Simulation summary

Ag2Te2O7 (Imma) (-1.5% biaxial strain in the (001) plane) was studied in r²SCAN, where its strain energy equals 4.272 meV atom⁻¹ and its mean biaxial stress (tension positive) equals -3.460 GPa.

Within SevenNet-l3i5 (machine-learned potential), trigonal In3NP2 (P3m1) (-1.6% isotropic strain within the (0001) plane) is found to have a strain energy of 4.648 meV atom⁻¹ and a mean biaxial stress (tension positive) of -2.125 GPa.

Within r²SCAN, cubic HfOS (P213) (ε_[001] = +3%, uniaxial) is found to have a strain energy of 6.803 meV atom⁻¹ and a uniaxial stress σ (positive in tension) of 4.710 GPa.

orthorhombic O3SrZr (Pnma) (+2% isotropic strain within the (100) plane) was studied in rigid-ion Morse (force field), where its strain energy equals 9.140 meV atom⁻¹ and its mean biaxial stress (tension positive) equals 5.080 GPa.

monoclinic CsH2O8P2Sc (P21/c) (ε_[100] = +4.5%, uniaxial) was studied in MACE-MPA-0 (machine-learned potential), where its strain energy equals 6.981 meV atom⁻¹ and its uniaxial stress σ (positive in tension) equals 3.772 GPa.

Within GGA-PBEsol, tetragonal Br6K2Pt (P4/mnc) (+0.75% isotropic strain within the (001) plane) is found to have a strain energy of 0.131 meV atom⁻¹ and a mean biaxial stress (tension positive) of 0.119 GPa.

Within rev-vdW-DF2, orthorhombic HfTe5 (Cmcm) (ε_[100] = -1.5%, uniaxial) is found to have a strain energy of 1.249 meV atom⁻¹ and a uniaxial stress σ (positive in tension) of -0.896 GPa.

tetragonal Fe4NiPd3 (I4/mmm) (+1.6% isotropic strain within the (001) plane) was studied in EAM (force field), where its strain energy equals 1.436 meV atom⁻¹ and its mean biaxial stress (tension positive) equals 0.856 GPa.

Within mBEEF, K2NiF4-type Ca2GeO4 (ε_[110] = +0.5%, uniaxial) is found to have a strain energy of 0.053 meV atom⁻¹ and a uniaxial stress σ (positive in tension) of 1.529 GPa.

stannite Cu2CdSnSe4 (I-42m) (-2% uniaxial strain along [100]) was studied in r²SCAN, where its strain energy equals 1.081 meV atom⁻¹ and its uniaxial stress σ (positive in tension) equals -0.685 GPa.

Within PET-OMat-S (machine-learned potential), Co3Ni (P-6m2) (-0.5% biaxial strain in the (0001) plane) is found to have a strain energy of 0.655 meV atom⁻¹ and a mean biaxial stress (tension positive) of -1.956 GPa.

Within r²SCAN, Sc8Te3Se9 (C2) (+4.5% biaxial strain in the (010) plane) is found to have a strain energy of 28.72 meV atom⁻¹ and a mean biaxial stress (tension positive) of 3.755 GPa.